{"formula": "Cl-modified hydroxylated m-HfO2(-111) (2.3 terminal + 2.3 bridging OH/nm², 0.8 OH/nm² replaced by Cl)", "case": "recoil ejection of Hf from the surface, kick along the outward normal to the Hf atom, which has 6 Hf-O and 1 Hf-Cl bonds to the surface and lies 1.91 Å below the highest atom, 1.31 nm² cell at 0 K, one trajectory after a recoil of 23.75 eV, the departing fragment being the kicked atoms with any ligands that hung on them, less any that have broken away", "xc": "r2SCAN molecular dynamics", "retarding force on the leaving fragment at 126.85 fs [eV/Å]": 1.39, "retarding force on the leaving fragment at 176.4 fs [eV/Å]": -3.01, "retarding force on the leaving fragment at 207.65 fs [eV/Å]": -2.79}